DFT results

* Y2SiO4(CO3) [P-1]: DFT-r2SCAN ωLO,max 1548 cm⁻¹
* trigonal LaPdSbO6 [P312, #149]: DFT-r2SCAN ωLO,max 682 cm⁻¹
* orthorhombic Bi2O2(TeO3) [Aem2, #39]: r2SCAN and r2SCAN+rVV10 ωLO,max 767 cm⁻¹
* Ba2Sr3CaTe6 [C2/m]: r2SCAN and r2SCAN+rVV10 ωLO,max 175 cm⁻¹
* orthorhombic Rb2Se3 [Cmc21, #36]: r2SCAN and r2SCAN+rVV10 ωLO,max 252 cm⁻¹
* layered antiperovskite Li7O2Br3: DFT-r2SCAN ωLO,max 615 cm⁻¹
* orthorhombic BaSrMnSe3 [Pnma, #62]: r2SCAN+rVV10 and HSE06 ωLO,max 251 cm⁻¹
* hexagonal La2Si3O9 [P63/m, #176]: DFT-r2SCAN ωLO,max 1088 cm⁻¹
* monoclinic InSbS [C2/m, #12]: r2SCAN and r2SCAN+rVV10 ωLO,max 287 cm⁻¹
* Zn2NiTa2O8 [C2/c]: r2SCAN+U and HSE06 ωLO,max 848 cm⁻¹
* CaC2-type BaO2: DFT-r2SCAN ωLO,max 355 cm⁻¹
* orthorhombic Y5Mo2O12 [Pmn21, #31]: r2SCAN+U and HSE06 ωLO,max 796 cm⁻¹
* Pb3Zr2TiO9 [Cm]: DFT-r2SCAN ωLO,max 777 cm⁻¹
* monoclinic CsTaI6 [C2/c, #15]: r2SCAN and r2SCAN+rVV10 ωLO,max 179 cm⁻¹
* rhombohedral ordered SrTe0.25S0.75 [R-3m, #166]: r2SCAN and r2SCAN+rVV10 ωLO,max 275 cm⁻¹
* Mg2In2SeS4 [P-3m1]: r2SCAN and r2SCAN+rVV10 ωLO,max 405 cm⁻¹
* monoclinic Y2CoCrO6 [P21/c, #14]: r2SCAN+U and HSE06 ωLO,max 714 cm⁻¹
* rhombohedral Y3AlO6 [R-3, #148]: DFT-r2SCAN ωLO,max 678 cm⁻¹
* monoclinic HfF4: DFT-r2SCAN ωLO,max 688 cm⁻¹
* hexagonal Na3Y3(BO3)4 [P63mc, #186]: DFT-r2SCAN ωLO,max 1409 cm⁻¹
* cubic Hg3Te2Cl2 [I213, #199]: r2SCAN and r2SCAN+rVV10 ωLO,max 186 cm⁻¹
* monoclinic NiSn2F6 [C2/c, #15]: r2SCAN+U and HSE06 ωLO,max 521 cm⁻¹
* trigonal FeCl3 [P312, #149]: r2SCAN+U+rVV10 and HSE06 ωLO,max 346 cm⁻¹
* KZnBe3F9 [P-6c2]: DFT-r2SCAN ωLO,max 986 cm⁻¹
* monoclinic Ca2YSbO6 [Pc, #7]: DFT-r2SCAN ωLO,max 715 cm⁻¹
* SrMgGe [Pnma]: DFT-r2SCAN ωLO,max 258 cm⁻¹
* monoclinic InSb3Se6 [P21/m, #11]: r2SCAN and r2SCAN+rVV10 ωLO,max 229 cm⁻¹
* rhombohedral SrCa8Bi6 [R-3, #148]: r2SCAN and r2SCAN+rVV10 ωLO,max 202 cm⁻¹
* rhombohedral Sr3Gd4O9 [R3, #146]: r2SCAN and HSE06 ωLO,max 640 cm⁻¹
* γ-Zn3(PO4)2 [P21/c]: DFT-r2SCAN ωLO,max 1167 cm⁻¹
* BiAs2S4 [P1]: r2SCAN and r2SCAN+rVV10 ωLO,max 397 cm⁻¹
* orthorhombic Ba2MgHfS5 [Cmc21, #36]: r2SCAN and r2SCAN+rVV10 ωLO,max 432 cm⁻¹